First-principles data

- orthorhombic ZnLa3Mg2 [Cmmm]: PBEsol bulk modulus B0 41 GPa
- tetragonal RhTaNb2 [P4/mmm]: PET-OMat-S (machine-learned potential) bulk modulus B0 195 GPa
- trigonal Zn3Cd2MgO6 [P3m1]: MACE-MPA-0 (machine-learned potential) bulk modulus B0 106 GPa
- tetragonal Mo2Ge3 [I4/mmm]: PBEsol bulk modulus B0 186 GPa
- tetragonal Al3Co4Fe [P4/mmm]: r²SCAN bulk modulus B0 191 GPa
- tetragonal InZnSc2 [P4/mmm]: SevenNet-l3i5 (machine-learned potential) bulk modulus B0 63 GPa
- NbV2Al [I4/mmm]: PBEsol bulk modulus B0 161 GPa
- rhombohedral ScCsC2S6 [R-3]: PBEsol bulk modulus B0 25 GPa
- tetragonal Zn2Y2AsSbO2 [P4mm]: PBEsol bulk modulus B0 78 GPa
- cubic Co7Ir [Fm-3m]: PET-OMat-S (machine-learned potential) bulk modulus B0 169 GPa
- tetragonal Ga2RhRu [P4/mmm]: PBEsol bulk modulus B0 222 GPa
- Ti6PtAs2 [P-62m]: PBEsol bulk modulus B0 154 GPa
- tetragonal NiLaGe [P4/nmm]: PET-OMat-S (machine-learned potential) bulk modulus B0 67 GPa
- tetragonal ZnNaKTe2 [I-4m2]: LDA bulk modulus B0 25 GPa
- LiBaAs [P63/mmc]: PET-MAD-S 1.6 (machine-learned potential) bulk modulus B0 38 GPa
- tetragonal RuNbZr [I4mm]: PET-MAD-S 1.6 (machine-learned potential) bulk modulus B0 143 GPa